Formula & Space group & System & Functional & Remark & Smallest-magnitude principal value of the ²⁹Si hyperfine tensor [MHz] & Intermediate-magnitude principal value of the ²⁹Si hyperfine tensor [MHz] & Largest-magnitude principal component of A(²⁹Si) [MHz] \\
\hline
disilicon dinitride oxide (Si$_{2}$N$_{2}$O) & #36 & H–N complex (H$_\text{i}$–N$_\text{O}$), charge +1, spin 1/2, about Cs symmetry, nucleus: Si with 1 O at 1.62 Å and 3 N at 1.71 to 1.74 Å, 3.64 Å from the atom with the most spin, mean of 2 alike & hybrid DFT (HSE06) & the isotropic part lacks core polarization & 4.77 & 5.10 & 5.34 \\
diamond cubic silicon & - & C–Au complex (C$_\text{i}$–Au$_\text{Si}$), charge 0, spin 3/2, about Cs symmetry, nucleus: Si with 1 C at 1.83 Å, 3 Si at 2.32 to 2.50 Å and 1 Au at 2.48 Å, 1.83 Å from the atom with the most spin & hybrid DFT (HSE06) & a state with opposed spins is lower; the ground state is unsure; the isotropic part lacks core polarization & 2.99 & 20.4 & 20.6 \\
4H-SiC & P63mc & F on C's site next to a vacancy of C, 4H polytype, charge 0, spin 1/2, on the quasi-cubic site of C and the quasi-cubic site of C, about C1 symmetry, nucleus: Si with 3 C at 1.83 to 1.86 Å, with the most spin & hybrid DFT (HSE06) & the isotropic part lacks core polarization & -250 & -251 & -434 \\
beta-silicon nitride & - & O–C complex (O$_\text{N}$–C$_\text{Si}$), charge 0, spin 1/2, on the N site with 3 Si at a mean 1.73 Å, about Cs symmetry, nucleus: Si with 4 N at 1.73 to 1.74 Å, 4.68 Å from the atom with the most spin, mean of 2 alike & hybrid DFT (HSE06) & the isotropic part lacks core polarization & -3.98 & -4.31 & -4.35 \\
zinc-blende SiGe & #216 & Cu-on-Si substitution, an ordered alloy, charge 0, spin 1/2, about Cs symmetry, nucleus: Si with 4 Ge at 2.40 Å, 6.07 Å from the atom with the most spin & hybrid DFT (HSE06) & not the lowest state that a search found; not HSE06's ground state; probably depends on the cell's size; a mean over unlike nuclei or directions; sensitive to the k-mesh; the isotropic part lacks core polarization & -3.33 & -3.62 & -9.87 \\
α-quartz silica & #154 & N-on-O substitution, charge +1, spin 1, about C1 symmetry, nucleus: Si with 3 O at 1.58 to 1.59 Å and 1 N at 1.81 Å, 1.81 Å from the atom with the most spin & hybrid DFT (HSE06) & HSE06, which gave the structure, may spread the hole too far; the isotropic part lacks core polarization & 20.6 & 21.7 & 22.1 \\
monoclinic hafnia & #14 & vacancy–Si complex (V$_\text{O}$–Si$_\text{Hf}$), charge +1, spin 1/2, on the O site with 3 Hf at a mean 2.08 Å, about C1 symmetry, nucleus: Si with 4 O at 1.67 to 1.72 Å, part of the defect, 3.33 Å from the atom with the most spin & hybrid DFT (HSE06) & this charge is never the stable one; the isotropic part lacks core polarization & 1.23 & 2.34 & 2.49 \\
wurtzite aluminum nitride & - & Si-on-N substitution, charge +1, spin 1, about Cs symmetry, nucleus: Si with 4 Al at 2.26 to 2.41 Å, part of the defect and with the most spin & hybrid DFT (HSE06) & the isotropic part lacks core polarization & -51.3 & -53.6 & 59.5 \\
hafnium silicate (HfSiO$_{4}$) & #141 & O vacancy, charge +1, spin 1/2, about Cs symmetry, nucleus: Si with 3 O at 1.61 Å, with the most spin & hybrid DFT (HSE06) & this charge is never the stable one; the isotropic part lacks core polarization & -475 & -476 & -601 \\